Computed values

* rock-salt indium mononitride(1 1 0) [Fm-3m, no. 225], 21.4-Å-thick slab: PBE+D4 (remark: doubtful: it includes the strain energy of another functional's geometry) surface energy per unit area 1.85 J m⁻²
* HfZrN2 [R-3m], (10-10) surface, 5.5 Å film: PBEsol surface energy per unit area 2.90 J m⁻²
* Co3Fe2Ni(1 1 0) [Pmm2, no. 25], 8.1-Å-thick slab: PBE (remark: doubtful: it includes the strain energy of another functional's geometry) surface energy per unit area 2.42 J m⁻²
* PbSi5(1 1 0) [C2/m, no. 12], 11.6-Å-thick slab: PBEsol surface energy per unit area 1.12 J m⁻²
* Li3Al2GaO6(10-10) [P31m, no. 157], 13.9-Å-thick slab: PBE surface energy per unit area 0.97 J m⁻²
* Nb3TiO8 [Cmmm], (010) surface, 6.9 Å film: PBE surface energy per unit area 0.62 J m⁻²
* CdBeSeTe [P3m1], (11-20) surface, 8.3 Å film: PBE+D3(BJ) (remark: doubtful: it includes the strain energy of another functional's geometry) surface energy per unit area 0.47 J m⁻²
* tetragonal BaZn2As2(1 0 1), 7.8-Å-thick slab: r2SCAN (remark: doubtful: it includes the strain energy of another functional's geometry) surface energy per unit area 0.62 J m⁻²